formula & symmetry & system & theory & remark & result & expt. \\
\hline
wurtzite AlAs & - & neutral antisite Al on the As sublattice, 72-site supercell, μ_Al at the Al-rich limit & r2SCAN+D3(BJ)-ATM & doubtful: it includes the strain energy of another functional's geometry & E_form 3.00 eV & - \\
monoclinic ordered In₀.₅Ga₀.₅AlO₃ & Cm, No. 8 & - & HSE06+D4 & - & calculated max. energy gap near EF 4.669 eV; calculated HOMO-LUMO gap 4.669 eV & - \\
cubic MoOSe & P2₁3, No. 198 & - & PET-OMAD-S (machine-learned potential) & - & cell volume per atom 14.3 A^3/atom & - \\
MgZnO2 & P3m1 & (11-20) surface, 4.9 Å film & GGA-PBE & - & electron affinity 3.46 eV & - \\
tetragonal RuFe₂Pd & P4/mmm, No. 123 & - & GGA-PBEsol & not the ground state & cell volume per atom 13.0 A^3/atom & - \\
HfTiN2 & P4/mmm & - & r²SCAN & - & density of electronic states g(E) within roughly 0.2 eV on either side of the Fermi level 0.376 states/eV per atom; average band velocity magnitude at EF 7.909 10⁵ m/s & - \\
tetragonal ordered Zr₀.₅Ti₀.₅N & P4/mmm, No. 123 & (110) face, 11.1 Å thin film & GGA-PBE & - & density of electronic states g(E) within roughly 0.2 eV on either side of the Fermi level 0.425 states/eV per atom & - \\
HfSe₂ & - & neutral Hf vacancy in a sheet, calculated in a cell of 36 atoms & GGA-PBEsol & - & distance between the outermost atomic planes 3.177 Å; average outward displacement of the defect's nearest neighbors -0.013 Å; displacement d_max of the most displaced host atom 0.082 Å & - \\
tetragonal FeTe & P4/nmm & sheet, 3 layers & GGA-PBE & - & magnetization M 0.99 μB/atom & - \\
monoclinic ordered InSbSe₁.₅Te₁.₅ & Cm, No. 8 & free-standing 2D crystal, number of layers: 1 & LDA & doubtful & density of electronic states g(E) within roughly 0.2 eV on either side of the Fermi level 0.066 states/eV per atom & - \\
cubic YB₆ & Pm3̄m, No. 221 & substitutional Lu impurity at the Y site, sublattice concentration 1/8 & r²SCAN & - & density of electronic states g(E) within roughly 0.4 eV on either side of the Fermi level 0.116 states/eV per atom & - \\
GeBiSbTe4 & C2/m & sheet, 1 layer & rev-vdW-DF2 & doubtful & cleavage energy 0.30 J/m² & - \\
cubic AuSn₂ & Fm3̄m, No. 225 & (111) face, 3.8 Å thin film & revPBE & doubtful: it includes the strain energy of another functional's geometry & surface formation energy 0.17 J/m² & - \\
monoclinic Zr₄PtPd₃Si₄ & Pm, No. 6 & - & HSEsol & - & calculated HOMO-LUMO gap 0.000 eV & - \\
hexagonal TiMoS₂Se₂ & P6̄m2, No. 187 & substitutional N impurity at the S site, sublattice concentration 1/8 & optB88-vdW & doubtful: it includes the strain energy of another functional's geometry & substitution energy E_sub 1.09 eV & - \\
alpha-PbF₂ & Pnma, No. 62 & (010) face, 3.9 Å thin film & PBE0@PBE & - & calculated minimum vertical band gap 6.591 eV & bulk PbF2 (CaF2 type, Fm-3m): band gap 5.0 eV (approximate) \\